DFT results

Task: estimate the r²SCAN result for Pd₂Sb₂Y (P4/nmm, no. 129).
Answer: unscreened free-electron (Drude) plasma energy 3.15 eV, minimum unscreened ħω_p over polarizations 2.94 eV, lowest plasmon energy 14.48 eV, localised surface plasmon Q factor (−ε1/ε2) for 633 nm light 0.03, solar-weighted absorptance of an optically thick sample 45 % and luminous transmittance of a 10 nm thick film 26 %

Task: estimate the r²SCAN result for ScZn₂ (P6₃/mmc, no. 194).
Answer: unscreened free-electron (Drude) plasma energy 3.30 eV, minimum unscreened ħω_p over polarizations 2.82 eV, lowest plasmon energy 13.96 eV, localised surface plasmon Q factor (−ε1/ε2) for 633 nm light 0.42, solar-weighted absorptance of an optically thick sample 38 % and luminous transmittance of a 10 nm thick film 33 %

Task: estimate the r²SCAN result for CaCoGa₅ (P4/mmm, no. 123).
Answer: unscreened free-electron (Drude) plasma energy 4.81 eV, minimum unscreened ħω_p over polarizations 4.32 eV, lowest plasmon energy 14.40 eV, solar-weighted absorptance of an optically thick sample 37 %, luminous transmittance of a 10 nm thick film 12 % and spectral width of the hyperbolic regime 0.00 eV

Task: estimate the r²SCAN result for Ag₂AlIn (P4/mmm, no. 123).
Answer: unscreened free-electron (Drude) plasma energy 8.40 eV, minimum unscreened ħω_p over polarizations 7.31 eV, lowest plasmon energy 10.61 eV, localised surface plasmon Q factor (−ε1/ε2) for 633 nm light 1.2, solar-weighted absorptance of an optically thick sample 19 % and luminous transmittance of a 10 nm thick film 23 %

Q: What does r²SCAN give for CuPt₃Sb₄Sr₂ (P4̄m2, no. 115)?
A: The unscreened free-electron (Drude) plasma energy is 4.11 eV, the minimum unscreened ħω_p over polarizations is 3.24 eV, the lowest plasmon energy is 13.76 eV, the localised surface plasmon Q factor (−ε1/ε2) for 633 nm light is 0.30, the solar-weighted absorptance of an optically thick sample is 44 % and the luminous transmittance of a 10 nm thick film is 46 %.

Q: What does r²SCAN give for Si₃Ti₂ (Fmmm, no. 69)?
A: The unscreened free-electron (Drude) plasma energy is 2.46 eV, the minimum unscreened ħω_p over polarizations is 2.24 eV, the lowest plasmon energy is 19.42 eV, the solar-weighted absorptance of an optically thick sample is 46 %, the luminous transmittance of a 10 nm thick film is 25 % and the spectral width of the hyperbolic regime is 0.00 eV.

Task: estimate the r²SCAN result for Fe2Ni9Zn (P4/mmm).
Answer: unscreened free-electron (Drude) plasma energy 5.75 eV, minimum unscreened ħω_p over polarizations 5.65 eV, lowest plasmon energy 11.29 eV, localised surface plasmon Q factor (−ε1/ε2) for 633 nm light 0.49, solar-weighted absorptance of an optically thick sample 31 % and luminous transmittance of a 10 nm thick film 16 %

Task: estimate the r²SCAN result for Ge₄IrSr₂Zn₃ (P4̄m2, no. 115).
Answer: unscreened free-electron (Drude) plasma energy 5.14 eV, minimum unscreened ħω_p over polarizations 3.33 eV, lowest plasmon energy 14.17 eV, localised surface plasmon Q factor (−ε1/ε2) for 633 nm light 0.41, solar-weighted absorptance of an optically thick sample 37 % and luminous transmittance of a 10 nm thick film 37 %

Q: What does r²SCAN give for Au₂SbZn (C2/m, no. 12)?
A: The unscreened free-electron (Drude) plasma energy is 7.59 eV, the minimum unscreened ħω_p over polarizations is 6.70 eV, the lowest plasmon energy is 10.24 eV, the localised surface plasmon Q factor (−ε1/ε2) for 633 nm light is 1.2, the solar-weighted absorptance of an optically thick sample is 21 % and the luminous transmittance of a 10 nm thick film is 21 %.

Task: estimate the r²SCAN result for MgRuY₂ (Pnma, no. 62).
Answer: unscreened free-electron (Drude) plasma energy 2.31 eV, minimum unscreened ħω_p over polarizations 2.07 eV, lowest plasmon energy 11.09 eV, localised surface plasmon Q factor (−ε1/ε2) for 633 nm light 0.10, solar-weighted absorptance of an optically thick sample 41 % and luminous transmittance of a 10 nm thick film 23 %

Q: What does r²SCAN give for CuScZn₂ (Cmcm, no. 63)?
A: The unscreened free-electron (Drude) plasma energy is 4.58 eV, the minimum unscreened ħω_p over polarizations is 3.93 eV, the lowest plasmon energy is 13.10 eV, the localised surface plasmon Q factor (−ε1/ε2) for 633 nm light is 0.19, the solar-weighted absorptance of an optically thick sample is 36 % and the luminous transmittance of a 10 nm thick film is 21 %.

Task: estimate the r²SCAN result for Ba₅In₄Mg (P4/mmm, no. 123).
Answer: unscreened free-electron (Drude) plasma energy 3.51 eV, minimum unscreened ħω_p over polarizations 2.38 eV, lowest plasmon energy 8.98 eV, localised surface plasmon Q factor (−ε1/ε2) for 633 nm light 0.61, solar-weighted absorptance of an optically thick sample 38 % and luminous transmittance of a 10 nm thick film 36 %